Calculated properties

Calculations on the (11-20) facet of AlB2-type Si2U (8.0 Å thick layer) with SevenNet-0 (machine-learned potential) yield a surface energy of 1.2 J/m².
Calculations on the (100) surface of IrPt2B2 in C2/m (12.1 Å film) with GGA-PBEsol yield a surface energy of 2.0 J/m².
With r2SCAN+D4, we obtain for the (11-20) facet of rhombohedral BiCuS2 in R-3m, #166 (8.3 Å thick layer) (remark: doubtful: it includes the strain energy of another functional's geometry) a surface energy of 0.3 J/m².
With GGA-PBEsol, we obtain for the (100) facet of orthorhombic PtSnTe in Pca21, #29 (9.7 Å thick layer) a surface energy of 0.9 J/m².
With GGA-PBEsol, we obtain for the (11-20) facet of mitrofanovite Pt3Te4 in R-3m, #166 (10.0 Å thick layer) a surface energy of 1.0 J/m².
With PET-MAD-S 1.6 (machine-learned potential), we obtain for the (100) facet of tetragonal SiZr2 in I4/mmm, #139 (5.8 Å thick layer) a surface energy of 1.8 J/m².
With r²SCAN, we obtain for the (11-20) facet of corundum-type In2S3 (6.6 Å thick layer) a surface energy of 0.5 J/m².
With GGA-PBEsol, we obtain for the (100) facet of orthorhombic CMo3NTa in Imm2, #44 (6.4 Å thick layer) a surface energy of 2.3 J/m².
Calculations on the (100) facet of tetragonal NdP2Rh2 in P4/nmm, #129 (4.1 Å thick layer) with PBEsol+SOC yield a surface energy of 1.4 J/m².
With LDA, we obtain for the (110) facet of monoclinic AlN5Sc2Y2 in C2/m, #12 (12.1 Å thick layer) (remark: doubtful: it includes the strain energy of another functional's geometry) a surface energy of 2.3 J/m².
With HSE06, we obtain for the (11-20) facet of rhombohedral Bi2Cs2HgRb2 in R-3m, #166 (9.5 Å thick layer) a surface energy of 0.2 J/m².
Calculations on the (100) facet of weissbergite (S2SbTl) in P-1, #2 (8.6 Å thick layer) with LDA (remark: doubtful: it includes the strain energy of another functional's geometry) yield a surface energy of 0.3 J/m².